Simulation summary

* 4H-SiC (P63mc), interstitial Ag, 4H polytype, charge 0, spin 1/2, about Cs symmetry, nucleus: C with 3 Si at 1.77 to 1.85 Å and 1 Ag at 2.00 Å, 3.34 Å from the atom with the most spin: HSE06 (remark: this charge is never the stable one) principal ¹³C hyperfine value (smallest in size) 0.94 MHz, principal ¹³C hyperfine value (middle in size) 0.96 MHz, principal ¹³C hyperfine value (largest in size) 18.6 MHz, core-polarization part of the isotropic ¹³C hyperfine coupling -6.89 MHz
* tetragonal HfO2:Ca,Ta (P42/nmc, 3.12% Ca and 6.25% Ta relative to all cations), zero external stress, random alloy modelled by one Hf29Ta2CaO64 SQS: PBEsol (remark: the same calculation in r2SCAN+rVV10 missed its lab check; the tetragonal cell is distorted, and is tetragonal only on average) energy relative to the polar Pca21 phase 50.9 meV per formula unit
* m-zirconium dioxide, Si(Zr)–Sr(Zr) pair, charge -1, spin 1/2, about C1 symmetry, nucleus: Zr with 7 O at 2.07 to 2.28 Å, 2.17 Å from the atom with the most spin: r²SCAN on HSE06 geometries (remark: this charge is never the stable one; the sign means little, as η is near 1) quadrupole coupling eQVzz/h of ⁹¹Zr 11.4 MHz
* amorphous Ga-Zn oxide (Ga:Zn = 5:1), O atom (bonded to 2 Ga and 1 Zn; 3.58 Å from the defect) at an O vacancy (charge 0; the missing O was bonded to 3 Ga; nearest metals Ga at 1.6 Å, Ga at 1.7 Å, Ga at 2.1 Å, Zn at 2.8 Å and Ga at 3.0 Å): LAK on r²SCAN geometries (remark: such values missed their lab check; a learned potential made the glass; the sign means little, as η is near 1) quadrupole coupling C_Q of ¹⁷O 5.11 MHz
* zinc blende Si0.5Ge0.5 (F-43m, cubic), P(Ge)–P(Si) pair, an ordered alloy, charge +1, spin 1/2, about C3v symmetry, nucleus: P with 3 Ge at 2.38 Å and 1 P at 2.68 Å, part of the defect and with the most spin: HSE06 net spin on the atom (in its Voronoi cell) 0.308 electrons, net s spin on the atom (in its PAW sphere) 0.054 electrons, net p spin on the atom (in its PAW sphere) 0.153 electrons, net d spin on the atom (in its PAW sphere) 0.001 electrons
* monoclinic hafnia, N(O)–N(O) pair, 3-fold Hf-coordinated O site (mean distance 2.08 Å) and 3-fold Hf-coordinated O site (mean distance 2.08 Å), total magnetic moment 1 μB for q = +3 and 2 μB for q = +2, metastable configuration for q = +3: DD-r²SCAN (remark: it has rearranged away from the named sites; the spin is unsure; such values missed their lab check) relaxation energy (charge +3, from the geometry of charge +2) 1.37 eV, Huang Rhys factor (charge +3, from the geometry of charge +2) 34, effective phonon energy (charge +3, along the +3/+2 configuration coordinate) 35 meV, relaxation energy (charge +2, from the geometry of charge +3) 1.43 eV, Huang Rhys factor (charge +2, from the geometry of charge +3) 36, effective phonon energy (charge +2, along the +3/+2 configuration coordinate) 36 meV
* C on O's site near the interface of amorphous Al2O3 on amorphous InGaZnO4, 2.8 Å into the amorphous InGaZnO4 from interface 1: r²SCAN (remark: one site in one model; one charge is only metastable; the glass itself may hold the carrier; includes a wider rearrangement of the stack; an unsure charge correction; the same calculation in HSE06 missed its lab check) transition level above valence band of amorphous InGaZnO4 (+6/+4) 1.93 eV
* adsorbate-free AlAs(001)-c(4×4)β, reaction P2(g) → P2* (adsorption of a growth species), slab area 1.28 nm² per cell: r²SCAN+rVV10 (remark: a bond of the slab itself opens) shortest bond from the adsorbed P to the surface's As 2.34 Å
* N(CH3)2-elimination step of adsorbed Mo((CH3)3CN)2(N(CH3)2)2 on Mo(321) at an Si areal density of 5.4 nm⁻², yielding Mo((CH3)3CN)2(N(CH3)2)* and N(CH3)2*, cell cross-section 1.67 nm^2: RPBE//rev-vdW-DF2 (remark: the reactant is unbound in this method, so this means little; the top lies below the separated reactants or products) activation barrier from the adsorbed reactant -0.02 eV
* a bilayer of GaSe-type Ga2SeTe (Se-Ga-Ga-Te from the bottom) sliding from AbbA BccB to AbbA CaaC stacking, sites lettered from the bottom, anions in capitals: rev-vdW-DF2 (remark: not checked against measurements) lattice constant (fixed at the lone layer's) 3.945 Å, change in the electrostatic potential step (vacuum above minus below) 62.0 mV, switchable 2D polarization (half the magnitude of the change in the vertical dipole per area) 0.275 pC/m
* α-cristobalite SiO2(101) terminated by 4.9 non-geminal single silanol groups per nm², reaction O-Co(iPr-amd)* + H2 → O-CoH* + HiPr-amd (co-reactant's ligand exchange; following O-H* + Co(iPr-amd)2 → O-Co(iPr-amd)* + HiPr-amd; the grafted Co is bonded to one O and one OH of the surface; iPr-amd = N,N'-diisopropylacetamidinato), periodic surface cell, 1.63 nm²: RPBE//r²SCAN+rVV10 (remark: not checked against measurements; the reference surface isn't in its lowest form; the reference surface relaxed to a lower form) adsorption energy before reaction (negative if bound) 0.06 eV, reaction energy (from the separated reactants to the separated products) 0.50 eV, reaction energy (from the separated reactants to the separated products, at the best site found) 0.43 eV, reaction energy (from the separated reactants to the adsorbed products, before desorption) 0.10 eV, desorption energy of the gaseous product 0.41 eV
* amorphous In-Ga-Zn oxide (In:Ga:Zn = 1:1:2), O atom (bonded to 1 In and 2 Ga at 1.81 to 2.19 Å), defect-free, quenched sample 8: HSE06 on r²SCAN geometries (remark: such values missed their lab check; a learned potential made the glass) quadrupole coupling C_Q of ¹⁷O 5.87 MHz
* a-In-Ga-O (cation ratio In:Ga = 2:1), O atom (bonded to 3 In and 1 Ga; 2.41 Å from the defect) at an O vacancy holding two H (charge 0; as two H on metals; the missing O was bonded to 1 In and 2 Ga; nearest metals Ga at 2.0 Å, Ga at 2.1 Å, In at 2.4 Å, In at 2.9 Å and Ga at 3.6 Å): LAK on r²SCAN geometries (remark: such values missed their lab check; a learned potential made the glass) quadrupole coupling C_Q of ¹⁷O -2.24 MHz
* V_O near the a-SiO2/β-Ga2O3(-201) interface, 5.1 Å into the amorphous SiO2 from interface 1, total charge 0, reaction: Si-Si + H2O → Si-OH + H-Si: r²SCAN (remark: one path at one site in one model; an end point may not be fully relaxed; the path dips below its end; not checked against measurements) energy of the final state relative to the neutral site alone and H2O in the gas -1.18 eV
* hafnium diboride (HfB2) (P6/mmm, hexagonal), Ti(Hf): r²SCAN Bader charge of Ti 1.51 e, magnetic moment of Ti 0 μB, relaxation volume -3.5 Å³, shortest Ti-B distance 2.48 Å, shortest Ti-Hf distance 3.13 Å
* amorphous SiO2 capacitor with Ru(0001) electrodes and 1.1 excess O atoms per nm², O atom (bonded to 1 Si at 1.61 Å and 1 Ru at 2.04 Å with an angle of 146°; 2.1 Å from the defect's centre; 2.0 Å into the amorphous SiO2 from the electrode's outer plane) at an O vacancy (3.8 Å into the amorphous SiO2 from the electrode's outer plane) in a stack: r²SCAN (remark: one small model of the interface) Bader charge of O (ground state) -1.44 e, gain of electrons on the atom with a core hole (in the bands within about 1 eV of the Fermi level) -0.03
* amorphous Ga2O3, Ga atom (bonded to 4 O; 3.36 Å from the defect) at an O vacancy (charge +2; the missing O was bonded to 4 Ga; nearest metals Ga at 2.1 Å, Ga at 2.2 Å, Ga at 2.3 Å, Ga at 2.5 Å and Ga at 3.4 Å): HSE06 on r²SCAN geometries (remark: such values missed their lab check; a learned potential made the glass) quadrupole coupling C_Q of ⁷¹Ga 13.1 MHz
* H-terminated Si(110) (apart from the reaction site), band of the Si-H stretch of SiH3 bonded to Ge (2 modes per cell) at the reacting site after the step Si2H6(g) → SiH3* + SiH3* (at two bonded surface atoms (bare Ge and bare Ge)), supercell cross-section 1.3 nm²: r²SCAN+rVV10 (remark: not checked against measurements; the product may have lower forms) infrared intensity (per cell, field normal to the surface) 0.2 km/mol
* tetragonal germania, Rh(Ge), lowest-energy configuration for each charge state: HSE06 (remark: the supercell may bias an open shell's anisotropy; not checked against measurements) change in formation energy at a hydrostatic volume change of -1.5% (charge 0) 74 meV, change in formation energy at a hydrostatic volume change of +1.5% (charge 0) -68 meV, change in formation energy at -2% biaxial strain in the (001) plane (charge 0) 49 meV, change in formation energy at +2% biaxial strain in the (001) plane (charge 0) 2 meV, change in formation energy at -1% strain under uniaxial stress along [100] (charge 0) 2 meV, change in formation energy at +1% strain under uniaxial stress along [100] (charge 0) -4 meV
* aqueous half-reaction [WO2F(OH)(H2O)2] + H⁺ + e⁻ ⇌ [WOF(OH)2(H2O)2]: PBE0-D3(BJ)/SMD//B3LYP-D4 with 12 explicit outer waters (remark: the method's mean absolute error on like measurements is 0.19 V) standard reduction potential vs SHE -0.35 V
* Si_2O≡Si dangling bond near the Si(001)/Al2O3 interface, 0.6 Å into the Si from interface 2, the lower (001) face of Si against Al2O3, total charge 0, reaction: Si-H + H2O → Si-OH + H2: HISS (remark: one path at one site in one model; not checked against measurements) energy of the initial state relative to the neutral passivated site alone and H2O in the gas -0.73 eV, energy of the transition state relative to the neutral passivated site alone and H2O in the gas 0.84 eV, energy of the final state relative to the neutral passivated site alone and H2O in the gas -0.97 eV
* in-plane Cu diffusion at the Al(111)/TiN(111) coincidence interface (Ti-terminated TiN), surface cell ratio 13:12, misorientation 16.1°, ε1 = -1.7% and ε2 = -1.7% in TiN: PBEsol (remark: the same calculation in r2SCAN missed its lab check; an idealized interface) migration barrier of the pair of substitutional Cu and a vacancy on Al sites (along [-101]) 0.53 eV, migration barrier of the pair of substitutional Cu and a vacancy on Al sites (along [1-21]) 0.53 eV, migration barrier of the Cu interstitial or interstitialcy (along [-101]) 0.68 eV, migration barrier of the Cu interstitial or interstitialcy (along [1-21]) 0.68 eV
* amorphous HfO2 capacitor with W(110) electrodes and 6.2 excess O atoms per nm², O atom (bonded to 4 Hf at 2.08 to 2.50 Å; 2.6 Å from the defect's centre; 3.7 Å into the amorphous HfO2 from the electrode's outer plane) at interstitial O (1.4 Å outside the electrode's outer plane) in a stack: r²SCAN (remark: one small model of the interface; the stack has a lower, rebuilt form) Bader charge of O (ground state) -1.35 e, gain of electrons on the atom with a core hole (in the bands within about 1 eV of the Fermi level) 0.00
* a-In–Ga–Zn–O with cation ratio In:Ga:Zn = 1:2:1, O atom (bonded to 2 Ga and 1 Zn; 3.94 Å from the defect) at an O vacancy holding two H (charge +2; as one H on metal and a hydroxyl; the missing O was bonded to 2 Ga and 1 Zn; nearest metals Ga at 1.6 Å, Zn at 2.7 Å, Ga at 2.8 Å, Ga at 2.8 Å and Ga at 3.1 Å): LAK on r²SCAN geometries (remark: such values missed their lab check; a learned potential made the glass) quadrupole coupling C_Q of ¹⁷O 4.03 MHz